First-principles data

amorphous SiO2 film surface with an areal OH density of 4.1/nm², reaction O-H* + GaMe3 → O-GaMe2* + CH4 (GaMe3 = trimethylgallium) at a full inhibitor layer of (dimethylamino)trimethylsilane (bound by SiMe3(NMe2) + H* → SiC3H9* + C2H7N; 2.8 per nm²), less one molecule per cell,, in-plane cell area 1.45 nm², pressure of the gas 10 Pa by transition-state theory on optB88-vdW//r2SCAN+rVV10 (remark: not checked against measurements; one patch of a glass that a learned potential made; the slab has a lower form; with estimated vibrations) => log10 of the site-normalised net rate (s⁻¹) at 150 °C, parallel reactions not considered -4.0, log10 of the site-normalised net rate (s⁻¹) at 250 °C, parallel reactions not considered -3.7, log10 of the site-normalised net rate (s⁻¹) at 350 °C, parallel reactions not considered -3.4